DFT results

## Pt2Cu intermetallic [P-3m1], (0001)-oriented surface
RPBE results
remark: on (0001), next to Pt
E_ads(dissociated H2, adjacent fragments, RPBE): -0.30 eV

## NiPdSi2 [Pmc21], (110) surface
RPBE results
remark: on (110), next to Si
E_ads(dissociated H2, adjacent fragments, RPBE): -0.98 eV

## ScNi4P3 [P4/mmm], (102) surface
RPBE results
remark: on (102), next to Ni, P and Sc
E_ads(dissociated H2, adjacent fragments, RPBE): 0.58 eV

## NiIr2 intermetallic [Immm], (110)-oriented surface
RPBE results
remark: on (110), next to Ir
E_ads(dissociated H2, adjacent fragments, RPBE): -0.67 eV

## nickel beryllium silicide Ni2BeSi [Fm-3m], (110)-oriented surface
RPBE results
remark: on (110), next to Be, Ni and Si
E_ads(dissociated H2, adjacent fragments, RPBE): -0.09 eV

## Cs3Ag3Bi2 [R-3m], (0001) surface
RPBE results
remark: on (0001), next to Ag, Bi and Cs
E_ads(dissociated H2, adjacent fragments, RPBE): 1.55 eV

## NbPdB [Cmcm], (010) surface
RPBE results
remark: on (010), next to Nb and Pd
E_ads(dissociated H2, adjacent fragments, RPBE): -0.51 eV

## Nb2Fe3Ir intermetallic [P6_3/mmc], (10-10)-oriented surface
RPBE results
remark: on (10−10), next to Fe and Nb
E_ads(dissociated H2, adjacent fragments, RPBE): -1.35 eV

## cobalt gallium germanide Co4Ga3Ge [P4/mmm], (001)-oriented surface
RPBE results
remark: on (001), next to Co
E_ads(dissociated H2, adjacent fragments, RPBE): 0.45 eV

## hafnium iron germanide HfFe6Ge6 [P6/mmm], (0001)-oriented surface
RPBE results
remark: on (0001), next to Fe
E_ads(dissociated H2, adjacent fragments, RPBE): -0.67 eV

## perovskite MgNi3C, (100)-oriented surface
RPBE results
remark: on the MgNi side of (100), next to Ni
E_ads(dissociated H2, adjacent fragments, RPBE): -0.83 eV

## ScMg2Ni [I4/mmm], (001) surface
RPBE results
remark: on the ScMg side of (001), next to Mg and Sc
E_ads(dissociated H2, adjacent fragments, RPBE): -0.71 eV

## GdNiC2 [Amm2], (111) surface
RPBE results
remark: on the GdNi side of (111), next to Gd and Ni
E_ads(dissociated H2, adjacent fragments, RPBE): -0.57 eV

## lanthanum iridium boride LaIr4B4 [P4_2/n], (100)-oriented surface
RPBE results
remark: on (100), next to Ir and La
E_ads(dissociated H2, adjacent fragments, RPBE): -0.59 eV

## DyEr3 intermetallic [P6_3/mmc], (0001)-oriented surface
RPBE results
remark: on (0001), next to Dy and Er
E_ads(dissociated H2, adjacent fragments, RPBE): -1.75 eV

## D03 FeCo3, (110)-oriented surface
RPBE results
remark: on (110), next to Co and Fe
E_ads(dissociated H2, adjacent fragments, RPBE): -0.69 eV